Computed values

Task: estimate the MS0 result for an Ag dopant on a Hg site in HgO in C2/c (1 in 18).
Answer: total spin magnetic moment of the cell 0.999 Bohr magnetons and largest atomic spin magnetic moment 0.422 Bohr magnetons

Q: What does r2SCAN meta-GGA give for a neutral Mg-on-In antisite defect (6-fold site) in MgCdIn₄O₈ in R3m (28-atom cell)?
A: The total spin magnetic moment of the cell is 1 Bohr magnetons and the largest atomic spin magnetic moment is 0.241 Bohr magnetons.

Q: What does OFR2 give for As substituting for Se in Sb2SeTe2 in Pnma (1 in 8) (remark: doubtful: the moment doesn't fit the electron count, so bands are partly filled on this k-mesh)?
A: The total spin magnetic moment of the cell is 0.709 Bohr magnetons and the largest atomic spin magnetic moment is 0.190 Bohr magnetons.

Task: estimate the r2SCAN meta-GGA result for a Se dopant on an I site (next to 2 Ca and 1 Sr) in a sheet of Sr₂CaI₆ (1 in 18).
Answer: total spin magnetic moment of the cell 1 Bohr magnetons and largest atomic spin magnetic moment 0.604 Bohr magnetons

Q: What does r2SCAN meta-GGA give for a neutral Sb-on-Ga antisite defect (site 5 of 5) in InGa₅AsSb₅ in P3m1 (36-atom cell) (remark: doubtful)?
A: The total spin magnetic moment of the cell is 0.222 Bohr magnetons and the largest atomic spin magnetic moment is 0.030 Bohr magnetons.

Q: What does MS-B86bl give for a neutral O interstitial in CdFe2O4 in I41/amd (28-atom cell)?
A: The total spin magnetic moment of the cell is 0.000 Bohr magnetons and the largest atomic spin magnetic moment is 4.045 Bohr magnetons.

Q: What does r2SCAN meta-GGA give for a neutral vacant Zn site (site 8 of 8) in Zn₈SSe₇ in R3m (48-atom cell) (remark: doubtful: the moment doesn't fit the electron count, so bands are partly filled on this k-mesh)?
A: The total spin magnetic moment of the cell is 0.881 Bohr magnetons and the largest atomic spin magnetic moment is 0.131 Bohr magnetons.

Q: What does DFT (PBEsol) give for a Ge dopant on a B site (site 1 of 2) in β-ZnB₄O₇ (1 in 16)?
A: The total spin magnetic moment of the cell is 0.999 Bohr magnetons and the largest atomic spin magnetic moment is 0.350 Bohr magnetons.

Q: What does DFT (PBEsol) give for a Sb dopant on a Te site in Ra₂TeF₂ in I4/mmm (1 in 5)?
A: The total spin magnetic moment of the cell is 1 Bohr magnetons.

Q: What does r2SCAN meta-GGA give for a Zn dopant on a Fe site in NbFe₂ in Fd-3m (1 in 16) (remark: doubtful)?
A: The total spin magnetic moment of the cell is 30.77 Bohr magnetons.

Task: estimate the r²SCAN+D3(BJ)-ATM result for a Lu dopant on a Ba site (site 1 of 2) in BaTiO₃ in C222₁ (1 in 6) (remark: doubtful: the moment doesn't fit the electron count, so bands are partly filled on this k-mesh).
Answer: total spin magnetic moment of the cell 0.889 Bohr magnetons and largest atomic spin magnetic moment 0.180 Bohr magnetons

Task: estimate the DFT-LDA result for a neutral In-on-As antisite defect (site 3 of 6) in In₆GaNAs₆ in Cm (42-atom cell) (remark: doubtful).
Answer: total spin magnetic moment of the cell 0.443 Bohr magnetons and largest atomic spin magnetic moment 0.109 Bohr magnetons

Task: estimate the HISS result for Ir substituting for Co in Sr2CoTaO6 in Fm-3m (1 in 4).
Answer: total spin magnetic moment of the cell 6 Bohr magnetons and largest atomic spin magnetic moment 1.791 Bohr magnetons

Q: What does r2SCAN meta-GGA give for a Te dopant on a Cu site (site 2 of 2) in kesterite-type Cu₂ZnGeS₄ (1 in 8)?
A: The total spin magnetic moment of the cell is 1 Bohr magnetons and the largest atomic spin magnetic moment is 0.221 Bohr magnetons.

Q: What does r2SCAN meta-GGA give for neutral interstitial O in H₄CoO₂Br₂ in C2/m (27-atom cell)?
A: The total spin magnetic moment of the cell is 9 Bohr magnetons and the largest atomic spin magnetic moment is 2.642 Bohr magnetons.

Q: What does MS0 give for a Cd dopant on a Si site in cubic perovskite SrSiO₃ (1 in 8)?
A: The total spin magnetic moment of the cell is 2.002 Bohr magnetons and the largest atomic spin magnetic moment is 0.439 Bohr magnetons.

Q: What does SCAN+rVV10 give for a neutral vacant Al site in Ti₆Al₂O in Fm-3m (36-atom cell) (remark: doubtful: the moment doesn't fit the electron count, so bands are partly filled on this k-mesh)?
A: The total spin magnetic moment of the cell is 3.889 Bohr magnetons and the largest atomic spin magnetic moment is 0.238 Bohr magnetons.

Q: What does PBEsol+SOC give for a neutral vacant La site in monoclinic LaPO₄ (24-atom cell)?
A: The total spin magnetic moment of the cell is 2.994 Bohr magnetons, the largest atomic spin magnetic moment is 0.389 Bohr magnetons and the largest orbital moment magnitude on any atom is 0.004 Bohr magnetons.

Q: What does TASK give for O substituting for F in BaPbF6 in R-3m (8.33% O)?
A: The total spin magnetic moment of the cell is 1 Bohr magnetons and the largest atomic spin magnetic moment is 0.854 Bohr magnetons.

Q: What does PBEsol+D3(BJ) give for an I dopant on a S site (site 2 of 3) in Sb₄S₃SeTe₂ in R3m (16.7% I) (remark: doubtful)?
A: The total spin magnetic moment of the cell is 0.390 Bohr magnetons and the largest atomic spin magnetic moment is 0.054 Bohr magnetons.

Q: What does HSE06 hybrid DFT give for a Rh dopant on a Se site (site 1 of 2) in epsilon-InSe in P-6m2 (1 in 16) (remark: doubtful)?
A: The total spin magnetic moment of the cell is 0.500 Bohr magnetons and the largest atomic spin magnetic moment is 0.039 Bohr magnetons.

Q: What does vdW-DF-C09 give for a neutral Na vacancy (site 2 of 2) in KNa2ScBr6 in R3 (40-atom cell)?
A: The total spin magnetic moment of the cell is 1 Bohr magnetons and the largest atomic spin magnetic moment is 0.124 Bohr magnetons.

Q: What does HSE12 give for a neutral Ni-on-Pt antisite defect in Ca₃Pt₂Ni₇ in R-3m (36-atom cell) (remark: doubtful)?
A: The total spin magnetic moment of the cell is 10.23 Bohr magnetons.

Task: estimate the rSCAN result for a neutral Al vacancy (site 3 of 4) in Al6PAs5 in Cm (36-atom cell) (remark: doubtful: the moment doesn't fit the electron count, so bands are partly filled on this k-mesh).
Answer: total spin magnetic moment of the cell 1.778 Bohr magnetons and largest atomic spin magnetic moment 0.201 Bohr magnetons

Task: estimate the TASK result for a Li dopant on a Te site in alpha-TeO₂ (6.25% Li).
Answer: total spin magnetic moment of the cell 0.996 Bohr magnetons and largest atomic spin magnetic moment 0.189 Bohr magnetons

Task: estimate the r2SCAN meta-GGA result for a Ga dopant on an Al site (site 1 of 2) in MnAl₃ in I4/mmm (1 in 27).
Answer: total spin magnetic moment of the cell 17.57 Bohr magnetons and largest atomic spin magnetic moment 2.332 Bohr magnetons

Task: estimate the rVV10 result for a Se dopant on a Cl site in ReCl₂Br₂ in Immm (1 in 12).
Answer: total spin magnetic moment of the cell 1 Bohr magnetons and largest atomic spin magnetic moment 0.852 Bohr magnetons

Task: estimate the DFT (PBEsol) result for a N dopant on a S site (site 6 of 7) in MgZn₇S₇Se in P3m1 (1 in 21) (remark: doubtful).
Answer: total spin magnetic moment of the cell 0.228 Bohr magnetons and largest atomic spin magnetic moment 0.045 Bohr magnetons

Q: What does DFT (PBEsol) give for an As dopant on a Se site (site 2 of 3) in Cd₇Se₆Te in I-4m2 (1 in 12) (remark: doubtful)?
A: The total spin magnetic moment of the cell is 0.405 Bohr magnetons and the largest atomic spin magnetic moment is 0.131 Bohr magnetons.

Task: estimate the r2SCAN meta-GGA result for a Cl dopant on a S site (site 1 of 4) in CsCr₅S₈ in C2/m (1 in 16) (remark: not the ground state).
Answer: total spin magnetic moment of the cell 31 Bohr magnetons and largest atomic spin magnetic moment 3.085 Bohr magnetons

Task: estimate the WC result for a neutral Cd vacancy (site 2 of 3) in Cd7HgS2Se6 in P3m1 (32-atom cell) (remark: doubtful: the moment doesn't fit the electron count, so bands are partly filled on this k-mesh).
Answer: total spin magnetic moment of the cell 0.692 Bohr magnetons and largest atomic spin magnetic moment 0.115 Bohr magnetons

Q: What does DFT (PBEsol) give for an As dopant on an O site (next to 1 Ge) in Bi₂Ge₃O₉ in P6₃/m (1 in 18)?
A: The total spin magnetic moment of the cell is 1 Bohr magnetons and the largest atomic spin magnetic moment is 0.354 Bohr magnetons.